DFT results

Compound & Case & Functional & Remark & ΔE$_f$ (q = +1) from the H-terminated site [eV] & ΔE$_f$ (q = 0) from the H-terminated site [eV] & ΔE$_f$ (q = -1) from the H-terminated site [eV] \\
\hline
SiO$_2$ on (110) silicon & Si dangling bond (backed by three Si, a centre of the Pb family) near the interface, Si side, 0.8 Å from interface 2, Fermi level at the top of the Si valence band, w.r.t. H$_2$ molecules & HISS & one site in one model; not checked against measurements & 0.92 & 1.16 & 2.64 \\